DFT results

We ran G0W0 from r²SCAN on LiTiO(AsO₄) (C2/c) and found that its theoretical minimum direct gap minus fundamental gap from G0W0, excluding exciton binding is 0.00 eV.